DFT results

Compound  Case  Method  Remark  Hf 4f7/2 binding energy shift relative to Hf bonded to 4 N in gas-phase Hf(NEtMe)4 [eV]
HfO2(-111) (monoclinic, hydroxylated, 2.3 terminal OH nm⁻² + 2.3 bridging OH nm⁻²)  Hf atom (bonded to 4 N and C, and to 2 O of the surface) of intact adsorbed Hf(NEtMe)4, adsorbate coverage of 0.76 per nm²  PBEsol ΔSCF on r²SCAN+rVV10 geometries  not checked against measurements; less sure for a transition metal in a compound  0.70